First-principles data

| Formula | Case | Theory | Remark | Result |
|---|---|---|---|---|
| WSe2 6-layer with stacking sequence AbA/BcB/CaC/BcB/CaC/AbA | atomic planes listed from the bottom, A/B/C for anions and a/b/c for cations | rev-vdW-DF2 | not checked against measurements; sensitive to the choice of valence shells | interlayer spacing between layers 1 and 2 from the bottom (nearest atomic planes) 3.182 Å; interlayer spacing between layers 2 and 3 from the bottom (nearest atomic planes) 3.182 Å; interlayer spacing between layers 3 and 4 from the bottom (nearest atomic planes) 3.184 Å; interlayer spacing between layers 4 and 5 from the bottom (nearest atomic planes) 3.183 Å; interlayer spacing between layers 5 and 6 from the bottom (nearest atomic planes) 3.182 Å |
| loss of H⁺ from [Ni(C3H4N2)2(H2O)4]²⁺ to form [Ni(C3H4N2)2(OH)(H2O)3]⁺ in aqueous solution | ligand, in any protonation state: pyrazole | r2SCAN-D4/SMD//B3LYP-D4 with no outer waters and a literature proton hydration energy | the same calculation in ωB97M-V/SMD missed its lab check; the method's mean absolute error on like measurements is 4.0 log units | pK_a at 25 °C 9.0 |
| gas-phase dissociative ionization e⁻ + Mo(CO)4(py) → Mo(CO)3(py) + CO⁺ + 2 e⁻ | py: pyridine | ωB97M-V//ωB97X-D3(BJ) | not checked against measurements | thermodynamic threshold energy at 0 K 15.66 eV |
| C diffusing along the Σ11 (332)[1-10] STGB of fcc Cu | - | RPBE | the same calculation in r2SCAN missed its lab check | migration activation energy E_m of the C interstitial along [1-10] 0.59 eV; migration activation energy E_m of the C interstitial along [11-3] 1.49 eV |